Computed values

cubic AlSb; r²SCAN; calculated minimum direct energy gap 2.003 eV [lab value: smallest direct gap 2.21 eV (298 K)]
MgZn₅O₆ (space group P3m1, No. 156), ε_biax = +3% in the (101̄0) plane; HSE06@PBE; calculated minimum direct energy gap 2.608 eV
SrV₂O₆ (space group Fm3̄m, No. 225); HSEsol; calculated minimum direct energy gap 0.815 eV
ordered In₀.₅Ga₀.₅Se, 2D slab, +0.8% in-plane uniaxial strain perpendicular to the shortest lattice vector; LDA; calculated minimum direct energy gap 1.310 eV
ordered Sn₀.₅Ge₀.₅O (space group P4/nmm, No. 129), ε_biax = +0.75% in the (001) plane; mBJ; calculated minimum direct energy gap 2.560 eV
NbS₂Cl₂, 2D slab, lattice parameters set to NbS₂Br₂ values; PBEsol; calculated minimum direct energy gap 1.537 eV
HfPt₃Se₈, 2D slab, biaxially strained in plane by +2.4%; PBE; calculated minimum direct energy gap 1.045 eV
BaSrF₂Br₂ (space group R3̄m, No. 166); PBEsol; calculated minimum direct energy gap 2.998 eV
ordered Al₀.₇₅In₀.₂₅N (space group R3̄m, No. 166), at a pressure of 20 GPa; PBE; calculated minimum direct energy gap 3.776 eV
CaPbZr₂O₆ (space group I4̄2m, No. 121), lattice parameters set to SrPbZr₂O₆ values; HSEsol; calculated minimum direct energy gap 4.374 eV
rock-salt NaBr (space group Fm-3m), +2.4% biaxial strain in the (001) plane, other dimensions held; GW (G₀W₀@LDA); calculated minimum direct energy gap 6.357 eV [lab value: unstrained NaBr (NaCl structure, Fm-3m): band gap 7.5 eV]
ordered Al₀.₇₅In₀.₂₅P (space group P4̄3m, No. 215); B3LYP; calculated minimum direct energy gap 3.153 eV